First-principles data

compound  space group  case  method  surface energy [J m-2]
hexagonal YbCuSb  P6_3/mmc  (10-11) facet  r2SCAN  0.98
tetragonal BaLu4Rh5  P4/mmm  (001) facet  PBE  0.25
hexagonal La2Ac  P6/mmm  (11-20) facet  PBE  0.74
full-Heusler YPd2Sn  -  (111) facet  r2SCAN  1.25